Relaxed structures from a DFT study of the gas-phase ligand exchange Si(CH2CH3)2(CH3)2 + Zn(C2H5)2 → Si(CH2CH3)3(CH3) + Zn(C2H5)(CH3)

They can include metastable forms and fragments. Learned potentials proposed many of the starting structures.

A free molecule (6 C, 16 H and 1 Si atoms, singlet), relaxed in ωB97X-D3(BJ):
23
pbc="F F F"
C -0.641 -0.553 -2.294
H -1.1 -1.42 -1.791
H -1.244 -0.338 -3.192
H 0.357 -0.87 -2.638
C -0.552 0.655 -1.353
H -0.131 1.525 -1.888
H -1.563 0.963 -1.033
Si 0.493 0.351 0.18
C 0.402 1.859 1.291
H 1.003 1.717 2.204
H 0.784 2.753 0.773
H -0.634 2.07 1.6
C 2.277 0.046 -0.316
H 2.369 -0.838 -0.967
H 2.907 -0.126 0.572
H 2.691 0.91 -0.86
C -0.155 -1.158 1.096
H 0.455 -1.295 2.006
H 0.031 -2.052 0.475
C -1.641 -1.071 1.463
H -1.987 -1.96 2.014
H -2.272 -0.977 0.563
H -1.849 -0.192 2.096

A free molecule (7 C, 18 H and 1 Si atoms, singlet), relaxed in ωB97X-D3(BJ):
26
pbc="F F F"
C 2.006 -1.109 -0.874
H 2.217 -0.221 -1.494
H 1.367 -1.777 -1.474
H 2.964 -1.63 -0.712
C 1.325 -0.72 0.443
H 1.992 -0.075 1.043
H 1.148 -1.617 1.062
Si -0.312 0.173 0.208
C -1.027 0.587 1.893
H -1.991 1.112 1.798
H -1.197 -0.325 2.489
H -0.346 1.234 2.467
C -1.508 -0.927 -0.739
H -1.134 -1.043 -1.772
H -2.468 -0.389 -0.83
C -1.73 -2.303 -0.102
H -0.791 -2.878 -0.051
H -2.111 -2.214 0.929
H -2.456 -2.911 -0.667
C -0.041 1.754 -0.774
H 0.247 1.481 -1.805
H -1.013 2.271 -0.865
C 1.005 2.696 -0.167
H 1.996 2.216 -0.117
H 0.736 2.989 0.861
H 1.12 3.623 -0.752
